Simulation summary

[SCAN] Pt₃IrW₄ (space group Fmm2): N(E) within ~0.2 eV of E_F = 0.461 states/eV per atom